Calculated properties

- trigonal KBiCo2O6 (P312): r2SCAN+rVV10 crystallographic density Dx 5.23 g/cm³, E_compound − E_competing phases 60 meV/atom, cohesion energy 4.41 eV/atom
- orthorhombic PbDyBiS4 (Pnma), temperature: 300: DFT-r2SCAN maximum directional lattice thermal conductivity at 300 K from the Boltzmann transport equation with r2SCAN 1.15 W/mK, average lattice thermal conductivity κL at 300 K without isotope scattering (Boltzmann transport equation, r2SCAN) 0.74 W/mK, fractional four-phonon contribution to the inverse lifetime of heat-carrying phonons at 300 K from Boltzmann transport theory at the r2SCAN level 21 %, r2SCAN BTE mean free path Λ50 at 50% thermal conductivity accumulation at 300 K 5.1 nm
- cubic TbZn (Pm-3m): DFT-r2SCAN crystallographic density Dx 8.25 g/cm³, E_compound − E_competing phases -19 meV/atom, N(EF) 1.04 per eV per atom
- tetragonal Hf2Ta5In (P4/mmm): PBEsol with the coupling to phonons γ 38.34 mJ/(mol K²)
- trigonal MgBe3Ge2O8 (P3): r2SCAN+rVV10 magnetic moment per atom 0.00 μ_B/atom
- ScIrSn4 (P4/nbm): DFT-r2SCAN formation energy per atom -0.35 eV/atom
- monoclinic Lu2ReO4F5 (C2/c): r2SCAN, of the electrons alone, at long wavelengths refractive index 1.581, optical birefringence 0.062
- orthorhombic Lu2RhSn6 (Cmmm): DFT-r2SCAN formation energy per atom -0.47 eV/atom
- hexagonal Zr5Ir3C (P6_3/mcm): a learned potential, quasi-harmonic to first order, on a structure that the potential relaxed and DFT didn't αc (300 K, MLIP) 14.8 ppm/°C
- hexagonal BI3 (P6_3/m): r2SCAN+rVV10 magnetic moment per atom 0.00 μ_B/atom
- cubic Os3RhSi4 (Im-3m): DFT-r2SCAN crystallographic density Dx 12.81 g/cm³, E_compound − E_competing phases 137 meV/atom, cohesion energy 6.42 eV/atom, N(EF) 0.44 per eV per atom
- rhombohedral KTi3Bi3Te (R-3m): DFT-r2SCAN ωp,mid/ωp,min 9.8